First-principles data

transition-state theory on HSE06-D3(BJ)//r2SCAN+rVV10 with a ωB97M-V cluster correction run on α-cristobalite SiO2(101) with 4.9 single silanols per nm², reaction O-SiH2(NEt2)* + H2O2 → O-SiH2(OOH)* + HNEt2 (co-reactant's ligand exchange; following O-H* + SiH2(NEt2)2 → O-SiH2(NEt2)* + HNEt2; the grafted Si is bonded to one O of the surface), 1.63 nm² cell (remark: r2SCAN+rVV10 missed its lab check on barriers; other bonds change too) finished: common logarithm of the rate coefficient in s⁻¹ for reaction from the adsorbed state at T = 300 °C = 8.9, common logarithm of the rate coefficient in s⁻¹ for reaction from the adsorbed state at T = 400 °C = 9.4